Computed values

The (100) surface plane of MnFe2Ni3 (C2/m, monoclinic) (11.1 Å thick layer) was studied in r²SCAN+rVV10, where its electronic DOS in a window of about ±0.2 eV centered on the Fermi energy equals 0.852 states/eV per atom, its spin polarization ratio near the Fermi energy equals -65.19 % and its maximum atom-resolved spin moment equals 3.691 Bohr magnetons.